compound; symmetry; case; theory; remark; result
Mn3Fe2Ge3; P63/mcm; fluorine at an interstitial site; DFT (r2SCAN); -; "binding energy of one added F atom 2.62 eV; volume that one added F atom takes up 11.5 Å³; change of the cell's net moment with one F atom added 1.67 μB"
Zr4AlC3; P63/mmc; fluorine at an interstitial site; revTPSS; in a cell of 48 atoms; "binding energy of one added F atom 3.62 eV; volume that one added F atom takes up 2.0 Å³"
Hf2TaC2; C2/c; fluorine at an interstitial site; DFT (r2SCAN); -; "binding energy of one added F atom 3.52 eV; volume that one added F atom takes up 3.5 Å³; change of the cell's net moment with one F atom added 0.00 μB"
BaMg6Ge2; P4/mmm; fluorine at an interstitial site; DFT (r2SCAN); -; "binding energy of one added F atom 4.54 eV; volume that one added F atom takes up 4.8 Å³; change of the cell's net moment with one F atom added 0.00 μB"
Ti5Al2C3 MAX phase; -; fluorine at an interstitial site; DFT (r2SCAN); -; "binding energy of one added F atom 3.04 eV; volume that one added F atom takes up 4.1 Å³; change of the cell's net moment with one F atom added 0.00 μB"
kotulskite (palladium monotelluride); P63/mmc; fluorine at an interstitial site; DFT (r2SCAN); -; "binding energy of one added F atom 1.30 eV; volume that one added F atom takes up 12.6 Å³; change of the cell's net moment with one F atom added 0.00 μB"
Hf3Ge; P42/n; fluorine at an interstitial site; DFT (r2SCAN); -; "binding energy of one added F atom 3.63 eV; volume that one added F atom takes up 7.3 Å³; change of the cell's net moment with one F atom added 0.00 μB"
rocksalt chromium(III) nitride; -; fluorine at an interstitial site; r2SCAN+U; -; "binding energy of one added F atom -3.18 eV; volume that one added F atom takes up 14.0 Å³; change of the cell's net moment with one F atom added 1 μB"
Nb2Mo2AlC3; P63/mmc; fluorine at an interstitial site; DFT (r2SCAN); -; "binding energy of one added F atom 2.69 eV; volume that one added F atom takes up 6.7 Å³; change of the cell's net moment with one F atom added 0.00 μB"
Sc3Sb2Te; Immm; fluorine at an interstitial site; r2SCAN+rVV10; -; "binding energy of one added F atom 3.11 eV; volume that one added F atom takes up 9.1 Å³; change of the cell's net moment with one F atom added 0.00 μB"
ordered TiGe0.25Si0.75; P21/m; fluorine at an interstitial site; DFT (r2SCAN); -; "binding energy of one added F atom 0.77 eV; volume that one added F atom takes up 10.6 Å³; change of the cell's net moment with one F atom added 0.00 μB"
NiAs-type AlP; P63/mmc; interstitial F; DFT (r2SCAN); with the framework broken; binding energy of one added F atom 2.47 eV
Sc4HfN5; Immm; fluorine at an interstitial site; DFT (r2SCAN); -; "binding energy of one added F atom 0.48 eV; volume that one added F atom takes up 12.4 Å³; change of the cell's net moment with one F atom added 0.00 μB"
YMg4Pd; Pmma; interstitial F; MS2; -; "binding energy of one added F atom 4.43 eV; volume that one added F atom takes up 6.6 Å³; change of the cell's net moment with one F atom added 0.00 μB"
Hf3ZrN; Cm; interstitial F; DFT (r2SCAN); -; "binding energy of one added F atom 3.90 eV; volume that one added F atom takes up 3.7 Å³; change of the cell's net moment with one F atom added 0.00 μB"
Hf5TiC5; C2/m; fluorine at an interstitial site; DFT (r2SCAN); -; "binding energy of one added F atom 4.37 eV; volume that one added F atom takes up 1.9 Å³; change of the cell's net moment with one F atom added 0.00 μB"